Calculated properties

We ran r2SCAN+rVV10 on the etch step (*Si)SiH2(OH) + H2O(g) → *SiH + SiH2(OH)2(g) (H2O breaking the last Si-Si back bond) on Si(111):H (1 H per top Si) (periodic slab with a lateral area of 1.15 nm²) (remark: its k-points omit Γ, so the gap may be too wide) and found that its position of the slab's lowest empty electronic level after the step and loss of any gaseous product (vacuum level set to zero) is -3.62 eV.